Simulation summary

When ZrTi2AuC (P4/mmm, No. 123) is calculated with DFT-r2SCAN, the maximum ρλ over the transport axes is 29.2 ×10⁻¹⁶ Ω m². When VRh6Pt5 (Cmmm, No. 65) is calculated with DFT-r2SCAN, the maximum ρλ over the transport axes is 8.48 ×10⁻¹⁶ Ω m². We ran DFT-r2SCAN on ScCuB4 (Pbam, No. 55) and found that its maximum ρλ over the transport axes is 33.7 ×10⁻¹⁶ Ω m². When CaCuSi (P63/mmc, No. 194) is calculated with DFT-r2SCAN, the maximum ρλ over the transport axes is 38.2 ×10⁻¹⁶ Ω m² and the degree of spin polarization of the current is -8 %. When TaNi12Sn3 (P4/mmm) is calculated with DFT-r2SCAN, the maximum ρλ over the transport axes is 110 ×10⁻¹⁶ Ω m². We ran DFT-r2SCAN on Sc3Cu4Ge2Si2 (Immm, No. 71) and found that its maximum ρλ over the transport axes is 52.8 ×10⁻¹⁶ Ω m². When Pt2Cu2ZnGa2 (C2/m, No. 12) is calculated with DFT-r2SCAN, the maximum ρλ over the transport axes is 22.1 ×10⁻¹⁶ Ω m². We ran DFT-r2SCAN on YNi9Cu2 (P4/mbm, No. 127) and found that its maximum ρλ over the transport axes is 24.9 ×10⁻¹⁶ Ω m² and its degree of spin polarization of the current is 38 %. When Au3Ge2 (P-1, No. 2) is calculated with DFT-r2SCAN, the maximum ρλ over the transport axes is 18.6 ×10⁻¹⁶ Ω m². When Ba3Zn2Ga3 (Cmcm, No. 63) is calculated with DFT-r2SCAN, the maximum ρλ over the transport axes is 54.4 ×10⁻¹⁶ Ω m². We ran DFT-r2SCAN on Sc2HfCuAu2Zn3 (Amm2, No. 38) and found that its maximum ρλ over the transport axes is 38.6 ×10⁻¹⁶ Ω m². When SrCaPdAl (R3m) is calculated with r2SCAN+rVV10, the maximum ρλ over the transport axes is 19.5 ×10⁻¹⁶ Ω m². When Sr6PdCu (R-3, No. 148) is calculated with DFT-r2SCAN, the maximum ρλ over the transport axes is 40.5 ×10⁻¹⁶ Ω m² and the degree of spin polarization of the current is 4 %. We ran DFT-r2SCAN on Ti4MnPd (P4/mmm, No. 123) and found that its maximum ρλ over the transport axes is 36.4 ×10⁻¹⁶ Ω m². We ran DFT-r2SCAN on La2ScPt2 (P4/mbm, No. 127) and found that its maximum ρλ over the transport axes is 19.7 ×10⁻¹⁶ Ω m² and its degree of spin polarization of the current is -1 %. We ran DFT-r2SCAN on YFeCoP2 (I-4m2, No. 119) and found that its maximum ρλ over the transport axes is 36.2 ×10⁻¹⁶ Ω m². We ran DFT-r2SCAN on YCo6Sn6 (P6/mmm, No. 191) and found that its maximum ρλ over the transport axes is 25.6 ×10⁻¹⁶ Ω m². When NiGe4 (P4/mmm) is calculated with r2SCAN+rVV10, the maximum ρλ over the transport axes is 10.3 ×10⁻¹⁶ Ω m². When Pd5P2 (C2/c, No. 15) is calculated with DFT-r2SCAN, the maximum ρλ over the transport axes is 31.6 ×10⁻¹⁶ Ω m². We ran DFT-r2SCAN on BiRhIrO6 (P42nm, No. 102) and found that its maximum ρλ over the transport axes is 86.2 ×10⁻¹⁶ Ω m². When Sr2PdRhO6 (C2/m) is calculated with DFT-r2SCAN, the maximum ρλ over the transport axes is 576 ×10⁻¹⁶ Ω m² and the degree of spin polarization of the current is -100 %. When Ni8Pt2Zn (C2/m, No. 12) is calculated with DFT-r2SCAN, the maximum ρλ over the transport axes is 12.2 ×10⁻¹⁶ Ω m² and the degree of spin polarization of the current is 62 %. When Sr2Pd4SnSi3 (P-4m2, No. 115) is calculated with DFT-r2SCAN, the maximum ρλ over the transport axes is 37.8 ×10⁻¹⁶ Ω m². When Pa6C5H (C2/m) is calculated with DFT-r2SCAN, the maximum ρλ over the transport axes is 12.7 ×10⁻¹⁶ Ω m². When YNbSi (I4/mmm) is calculated with DFT-r2SCAN, the maximum ρλ over the transport axes is 37.7 ×10⁻¹⁶ Ω m². When YAu2Ga3 (C2/m) is calculated with DFT-r2SCAN, the maximum ρλ over the transport axes is 29.4 ×10⁻¹⁶ Ω m². We ran r2SCAN+rVV10 on BiZr2Se6 (C2/m, No. 12) and found that its maximum ρλ over the transport axes is 201 ×10⁻¹⁶ Ω m². When Sr2Rh3Sb2 (C2/m, No. 12) is calculated with DFT-r2SCAN, the maximum ρλ over the transport axes is 110 ×10⁻¹⁶ Ω m². We ran r2SCAN+rVV10 on Ba2GaN (Pnma, No. 62) and found that its maximum ρλ over the transport axes is 79.1 ×10⁻¹⁶ Ω m². When Sm11Ni4In9 (Cmmm, No. 65) is calculated with DFT-r2SCAN, the maximum ρλ over the transport axes is 55.9 ×10⁻¹⁶ Ω m². When Sr4Cu3Au (Pmm2, No. 25) is calculated with DFT-r2SCAN, the maximum ρλ over the transport axes is 32.2 ×10⁻¹⁶ Ω m². When Y2Ag3SnSe6 (C2/m, No. 12) is calculated with DFT-r2SCAN, the maximum ρλ over the transport axes is 107 ×10⁻¹⁶ Ω m².